At the r²SCAN level, the (10-10) surface of Nb2AlC MAX phase in P63/mmc shows a molecular N2 adsorption energy (DFT, r2SCAN) of -0.67 eV. At the r²SCAN level, MnFeGe in #156 (remark: the magnetic order is undecided) shows a maximum local moment m_max of 3.54 Bohr magnetons, a μ_0M_s of 1.72 T, a spin polarization ratio at the Fermi energy (absolute value) of 27 % and an energy of the lowest non-ferromagnetic order relative to the ferromagnetic state of 3 meV per magnetic atom.